Computed values

F (space group Cmce)
functional: HSE06+D3
average volume per atom: 15.6 Å^3/atom

tetragonal CS<sub>2</sub> (space group P4<sub>2</sub>/mnm), under 4 GPa pressure
functional: HSE06+D3
average volume per atom: 20.9 Å^3/atom

tetragonal ZrPt<sub>6</sub>Ag (space group P4/mmm)
functional: EAM (force field)
average volume per atom: 16.1 Å^3/atom

orthorhombic CaIrPd (space group Imma)
functional: HSE06
average volume per atom: 18.3 Å^3/atom

orthorhombic Pb<sub>5</sub>Sn<sub>2</sub>Se<sub>7</sub> (space group Immm), Immm atomic arrangement with 43% mixed pairs
functional: SOGGA11
average volume per atom: 27.6 Å^3/atom

cubic YMgAl<sub>4</sub> (space group F-43m)
functional: SevenNet-0 (machine-learned potential)
average volume per atom: 19.5 Å^3/atom

trigonal ZrSnSe<sub>2</sub>Te<sub>2</sub> (space group P-3m1), biaxial ε<sub>∥</sub> = +1.5%, (0001) plane
functional: r²SCAN+D3(BJ)
average volume per atom: 29.8 Å^3/atom

TiMo2S2Se4 (space group P3m1), at 0.5 GPa
functional: r²SCAN+rVV10
average volume per atom: 19.7 Å^3/atom